Calculated properties

crystal	case	functional	remark	ECN_av(Sm)	average nearest-neighbor bond length of Sm [Å]	⟨q_Bader⟩ of Sm [e]	smallest samarium–samarium spacing [Å]	min. V_O–Sm spacing [Å]	average change in bond vectors far from the dopants [Å]
free-standing (001) slab of polar orthorhombic (Pca21) HfO2 with 6 cation layers	polarization along c, 1×2 surface cell, positive and negative polar surfaces bearing 2 OH⁻ and 2 H⁺ respectively, Sm-doped (2 on Hf sites, with 1 O vacancy, per 52 Å² cell), dopants in the surface cation layer on the positive side	r²SCAN+rVV10	not checked against measurements; includes a lasting rearrangement of the host	6.05	2.375	2.17	3.59	2.36	0.02